DFT results

Task: estimate the HISS result for LaRh2Si2N (I4/mmm) (+3% equibiaxial strain in (100)).
Answer: mean density of states in a window of roughly ±0.2 eV centred on EF 0.267 states/eV per atom, energy relative to the unstrained structure 25.71 meV atom⁻¹ and mean in-plane stress (negative in compression) 8.388 GPa

Task: estimate the HISS result for Ca3Cd2Sb4 (C2/m).
Answer: mean density of states in a window of roughly ±0.2 eV centred on EF 0.059 states/eV per atom

Q: What does DFT (LDA) give for Ta2Li (P21/m) (at 5 GPa)?
A: The mean density of states in a window of roughly ±0.2 eV centred on EF is 0.868 states/eV per atom.

Task: estimate the GFN1-xTB (tight binding) result for germanium-I (at a pressure of 1 GPa).
Answer: mean density of states in a window of roughly ±0.2 eV centred on EF 0.026 states/eV per atom

Task: estimate the rSCAN result for TiIrSi2 (Pmn2_1).
Answer: mean density of states in a window of roughly ±0.2 eV centred on EF 0.473 states/eV per atom

Q: What does DFT (LDA) give for La2Ir2Ni (Immm) (+3% equibiaxial strain in (001))?
A: The mean density of states in a window of roughly ±0.2 eV centred on EF is 0.525 states/eV per atom.

Task: estimate the r²SCAN+rVV10 result for Hf4Nb4ZnIn (Cmmm).
Answer: mean density of states in a window of roughly ±0.2 eV centred on EF 0.925 states/eV per atom

Task: estimate the DFT (r2SCAN) result for CaZr2Ir2 (I4/mmm) (under biaxial strain of +3% in the (001) plane, other dimensions fixed).
Answer: mean density of states in a window of roughly ±0.2 eV centred on EF 0.763 states/eV per atom, energy relative to the unstrained structure 31.33 meV atom⁻¹ and mean in-plane stress (negative in compression) 7.026 GPa

Q: What does hybrid DFT (HSE06) give for Mo2Si3C5 (R3m) (+2% equibiaxial strain in (0001))?
A: The mean density of states in a window of roughly ±0.2 eV centred on EF is 0.223 states/eV per atom, the energy relative to the unstrained structure is 12.57 meV atom⁻¹ and the mean in-plane stress (negative in compression) is 9.094 GPa.

Q: What does DFT (LDA) give for zinc selenide (P6_3/mmc)?
A: The mean density of states in a window of roughly ±0.2 eV centred on EF is 0.167 states/eV per atom, the Fermi-surface average of vF is 3.842 10⁵ m/s and the total energy per atom referenced to the zinc-blende (B3) structure is 283.1 meV atom⁻¹.

Task: estimate the OFR2 result for TiWVC3 (P3m1).
Answer: mean density of states in a window of roughly ±0.2 eV centred on EF 0.485 states/eV per atom

Q: What does DFT (r2SCAN) give for W2RhAl (I4/mmm) (constrained to the W2RhCo lattice)?
A: The mean density of states in a window of roughly ±0.2 eV centred on EF is 0.654 states/eV per atom, the Fermi-surface average of vF is 4.336 10⁵ m/s, the unscreened plasma energy averaged over polarisation directions is 5.341 eV, the basal-plane Drude plasma energy ħω_p is 5.944 eV, the ωp ∥ c is 3.860 eV and the ⟨ρλ⟩ (orientational average) is 9.001 10⁻¹⁶ Ω m².

Q: What does DFT (PBEsol) give for W2Ti (Cmmm)?
A: The mean density of states in a window of roughly ±0.2 eV centred on EF is 1.075 states/eV per atom, the unscreened plasma energy averaged over polarisation directions is 6.761 eV and the ⟨ρλ⟩ (orientational average) is 5.898 10⁻¹⁶ Ω m².

Task: estimate the hybrid DFT (HSE06) result for SrNiAlGe2 (I4mm).
Answer: mean density of states in a window of roughly ±0.2 eV centred on EF 0.270 states/eV per atom

Task: estimate the DFT (LDA) result for Zr3Ir2AgAl3 (P-62m).
Answer: mean density of states in a window of roughly ±0.2 eV centred on EF 0.303 states/eV per atom

Task: estimate the DFT (r2SCAN) result for MgMnNi4Au2N2 (I4/mmm) (under biaxial strain of -3% in the (100) plane, other dimensions fixed) (remark: not the ground state).
Answer: mean density of states in a window of roughly ±0.2 eV centred on EF 0.413 states/eV per atom, spin polarization around the Fermi energy -3.55 %, largest local spin magnetic moment μ_spin 3.089 Bohr magnetons, energy relative to the unstrained structure 29.31 meV atom⁻¹ and mean in-plane stress (negative in compression) -14.50 GPa